First-principles data

When La3SbSe3 (R3c, #161) is calculated with DFT-r2SCAN, the density is 6.45 g/cc, the signed distance to the hull of all other phases (positive above) is 15 meV atom⁻¹ and the cohesive energy per atom is 5.23 eV/atom.
We ran DFT-r2SCAN on Sc8B8N3Cl (P3m1, #156) and found that its magnetic moment per atom is 0.0 μ_B/atom.
We ran DFT-r2SCAN on a (001) slab of In8CsAs7Te2 (P-4m2, #115) (remark: may be polar) and found that its surface formation energy is 0.7 J m-2.
We ran DFT-r2SCAN on La3Ga5SiO14 (P3) and found that its G-modulus is 46 GPa and its Young's modulus is 118 GPa.
We ran vdW-DF3-opt2 on Tl2Ge5S6 (P21) and found that its density is 5.42 g/cc and its signed distance to the hull of all other phases (positive above) is 49 meV atom⁻¹.
We ran DFT-r2SCAN on a (311) slab of WTa7Si16 (F222, #22) and found that its surface formation energy is 2.2 J m-2.
When D019 MoRh3 (P63/mmc) is calculated with DFT-r2SCAN, the G-modulus is 142 GPa and the Young's modulus is 367 GPa.
We ran DFT-PBEsol on MgTi3V2Si2O16 (C2/m) and found that its magnetic moment per atom is 0.0 μ_B/atom.